First-principles data

r2SCAN+rVV10 gives ReCu$_2$Cl$_6$ (P$\bar{3}$1c, #163) a net moment of 0.0 μB per atom.

HSE06 gives TeO$_2$F$_2$ (P2$_1$/c, #14) a calculated least direct gap of 4.14 eV.

r2SCAN+rVV10 gives BiCrMg$_2$ (I4/mmm, #139) a density of 5.81 g/cm³, an energy above competing phases of 270 meV/atom, a cohesive energy of 2.41 eV/atom and a states at Fermi level of 0.35 per eV per atom.

r2SCAN gives Ru$_2$Ti$_2$Si (R$\bar{3}$m, #166) a volume of 14 Å³ per atom.